[r2SCAN meta-GGA] tetragonal SrCe4O9 [I-4]: volume = 14.8 Å³/atom
[r2SCAN meta-GGA] monoclinic BaCoF5 [P21]: magnetic moment = 0.00 μB/atom
[r2SCAN+rVV10] cubic perovskite RbPbBr3: formation energy = -1.37 eV/atom
[r2SCAN meta-GGA] tetragonal VFe2B2 [P-4m2] (remark: the magnetic order is undecided): magnetic moment = 0.00 μB/atom
[r2SCAN meta-GGA] rhombohedral ordered Cs0.5Rb1.5O [R-3m]: formation energy = -1.03 eV/atom
[r2SCAN meta-GGA] monoclinic W9O24Cl5 [P2], spin-unpolarized: density = 4.28 g/cm³, cohesive energy = 5.96 eV/atom, states at Fermi level = 0.118 per eV per atom
[r2SCAN meta-GGA] trigonal BeB2C2 [P-3m1]: density = 2.30 g/cm³, cohesive energy = 6.24 eV/atom
[LDA against the same mixture] rhombohedral Al17Mo4S32 [R3m], compare: mixture: energy in LDA above the mixture of its competing phases = -35 meV per atom